With PBEsol, we obtain for tetragonal LaMn2Sn2 (I4/mmm) (remark: not the ground state) a density of electronic states g(E) within roughly 0.2 eV on either side of the Fermi level of 0.964 states/eV per atom, a DOS spin polarization near EF of -42.49 %, a largest local magnetic moment (spin contribution) of 3.408 Bohr magnetons, a magnetocrystalline anisotropy K per atom (K > 0 for an easy axis) of 0.051 meV atom⁻¹, a magnetocrystalline anisotropy constant K (K > 0 for an easy axis) of 0.363 MJ/m³ and an orbital part of the moment on the most strongly magnetic element of 0.024 Bohr magnetons.
Calculations on rhombohedral Ti3V3Ir2 (R32) with PBEsol yield a density of electronic states g(E) within roughly 0.2 eV on either side of the Fermi level of 0.842 states/eV per atom.
Calculations on ScRe5 (C2/m) with HISS yield a density of electronic states g(E) within roughly 0.2 eV on either side of the Fermi level of 0.546 states/eV per atom.
Calculations on tetragonal Mo2RhNi (P4/mmm) with OFR2 yield a density of electronic states g(E) within roughly 0.2 eV on either side of the Fermi level of 0.884 states/eV per atom and an average Fermi velocity of 3.927 10⁵ m/s.
With r²SCAN, we obtain for cubic HfPdNiGa (F-43m) a density of electronic states g(E) within roughly 0.2 eV on either side of the Fermi level of 0.605 states/eV per atom and an average Fermi velocity of 4.174 10⁵ m/s.
Calculations on hexagonal TiNi7 (P-6m2) with AM05 (remark: doubtful) yield a density of electronic states g(E) within roughly 0.2 eV on either side of the Fermi level of 1.591 states/eV per atom.
Calculations on YPd2Ge2 (I4/mmm) with r²SCAN yield a density of electronic states g(E) within roughly 0.2 eV on either side of the Fermi level of 0.481 states/eV per atom.
Calculations on cubic TiRhCoCd (F-43m) with EV93 yield a density of electronic states g(E) within roughly 0.2 eV on either side of the Fermi level of 0.290 states/eV per atom and an average Fermi velocity of 3.353 10⁵ m/s.